Computed values

| compound | symmetry | system | method | result | expt. |
|---|---|---|---|---|---|
| Au$_{3}$CuBa$_{2}$P$_{8}$ | C2 | - | r²SCAN | mass density 6.140 g cm⁻³; mean nearest-neighbour distance 2.395 Å; unit-cell parameter a 6.406 Å; lattice constant b 22.24 Å; lattice parameter c 5.455 Å; β angle of the conventional unit cell 125.0 deg | - |
| InK$_{2}$CsF$_{4}$ | Cm | - | PET-MAD-S 1.6+D3(BJ) (machine-learned potential) | E$_{form}$ -2.67 eV atom⁻¹ | - |
| Rh2O3(II)-type Ga$_{2}$O$_{3}$ | - | (010)-oriented surface, 7.5 Å thin film | PBEsol | CBM depth below vacuum 5.67 eV | Ga2O3 (C2/m): electron affinity 4 eV |
| Mg2TeCl2 | R-3m | - | r²SCAN+D3(BJ) | unit-cell parameter a 3.913 Å; lattice parameter c 27.15 Å | - |